DFT results

1. Sn2GeSi [P-4m2]: B3LYP calculated band gap 1.00 eV
2. CdCl2-type CdBr2, -1.2% (0001) biaxial strain: PBEsol+D3(BJ) calculated band gap 2.65 eV [experiment: unstrained CdBr2 (R-3m): band gap 4.47 eV]
3. W2RuCu [I4/mmm], at the lattice parameters of Ta2RuCu: PBEsol calculated band gap 0.00 eV
4. layered alpha-LiAlO2, +1.6% (11-20) biaxial strain: GW (G0W0 from PBE) calculated band gap 8.93 eV